Simulation summary

| Compound | Space group | Theory | Result |
|---|---|---|---|
| ZnHf4N3 | P63/mmc | HSE06 | computed bandgap energy 0.00 eV |
| Cu₂O₃ | No. 43 | r2SCAN | ΔHf -0.55 eV/atom |
| Ti₇C₆ | No. 2 | r2SCAN | ΔHf -0.99 eV/atom |
| Sc₂CsS₃(0001) surface | No. 164 | r2SCAN+rVV10 | surface formation energy 0.49 J/m² |